Simulation summary

Compound & Case & Functional & Remark & ⁷¹Ga C_Q [MHz] \\
\hline
amorphous InGaZnO$_{4}$ quenched at 270 K/ps & Ga atom (bonded to 4 O; 3.92 Å from the defect) at an O vacancy (charge 0; the missing O was bonded to 2 In and 1 Ga; nearest metals Ga at 1.1 Å, In at 2.0 Å, In at 3.0 Å, Zn at 3.2 Å and In at 3.6 Å) & LAK on r2SCAN geometries & such values missed their lab check; a learned potential made the glass; includes a lasting rearrangement of the glass; the sign means little, as η is near 1 & 17.7 \\